First-principles data

Calculations on the reaction Si-CH3 + HBr → Si-Br + CH4 of one molecule with one Si-CH3 bond in organosilicate glass (SiCOH) with one methyl group to three Si (modelled as Si30C10O55H30) (at one 1.83 Å bond picked as typical, with the attacked Si bonded to 3 O and 1 C, and the leaving C to 3 H and 1 Si at angles of 110°, 110° and 112° to the bond, at the transition state) with r2SCAN+rVV10 (remark: the glass is a bond-switching model) yield a Bader charge on the attacked Si atom of 3.16 e, a Bader charge on the leaving C atom of -0.52 e, a Bader charge of the molecule-derived Br of -0.60 e and a net Bader charge on the transferring H of 0.08 e. Calculations on the reaction Si-C + H2S → Si-SH + H-C of one molecule with one Si-C bond in amorphous silicon oxycarbide with 9% C and no H (modelled as Si42C10O64) (at one 1.94 Å bond picked for a low transition state, with the attacked Si bonded to 3 O and 1 C, and the leaving C to 4 Si at angles of 106°, 110° and 114° to the bond, with the molecule beside it, before it reacts) with r2SCAN+rVV10 (remark: the glass is a bond-switching model) yield a Bader charge on the attacked Si atom of 3.09 e, a Bader charge on the leaving C atom of -2.73 e, a Bader charge of the molecule-derived S of 0.07 e and a net Bader charge on the transferring H of 0.00 e. With r2SCAN+rVV10, we obtain for the reaction Si-O + HCl → Si-Cl + H-O of one molecule with one Si-O bond in SiO₂ glass of ordinary density modelled by the bond-switching method (single representative site in the absence of the molecule, bond length 1.62 Å, bond angle 156° at O, nearest neighbors 4 O for the attacked Si and 2 Si for the leaving O) (remark: the glass is a bond-switching model) a Bader charge on the attacked Si atom of 3.27 e and a Bader charge on the leaving O atom of -1.63 e. Calculations on the reaction Si-O + HCl → Si-Cl + H-O of one molecule with one Si-O bond in a-SiO_x with x = 1.75 (simulation cell: Si₄₀O₇₀) (at one 1.65 Å bond picked for a low transition state, with the attacked Si bonded to 3 O and 1 Si, and the leaving O to 2 Si at an angle of 146° to the bond, at the transition state) with r2SCAN+rVV10 (remark: the glass is a bond-switching model) yield a Bader charge on the attacked Si atom of 2.32 e, a Bader charge on the leaving O atom of -1.55 e, a Bader charge of the molecule-derived Cl of -0.68 e and a net Bader charge on the transferring H of 0.62 e. Calculations on the reaction Si-H + HCl → Si-Cl + H2 of one molecule with one Si-H bond in amorphous Si₄₆N₃₂C₂₆H₂₈ (SiCN:H, [H] = 21 at.%) (at one 1.5 Å bond picked as typical, with the attacked Si bonded to H at 1.50, C at 1.82, C at 1.84 and C at 1.88 Å, and the leaving H to 1 Si, at the transition state) with r2SCAN+rVV10 (remark: the glass is a bond-switching model; other bonds change too) yield a Bader charge on the attacked Si atom of 2.72 e, a Bader charge on the leaving H atom of -0.27 e, a Bader charge of the molecule-derived Cl of -0.69 e and a net Bader charge on the transferring H of 0.18 e. With r2SCAN+rVV10, we obtain for the reaction Si-Si + H2S → Si-SH + H-Si of one molecule with one Si-Si bond in hydrogenated amorphous silicon carbide (SiC:H) with 42% H (modelled as Si40C44H60) (at one 2.39 Å bond picked as typical, with the attacked Si bonded to 1 H, 2 C and 1 Si, and the leaving Si to 2 C and 2 Si at angles of 95°, 115° and 130° to the bond, at the transition state) (remark: the glass is a bond-switching model; other bonds change too) a Bader charge on the attacked Si atom of 2.57 e, a Bader charge on the leaving Si atom of 1.57 e, a Bader charge of the molecule-derived S of -0.34 e and a net Bader charge on the transferring H of -0.55 e.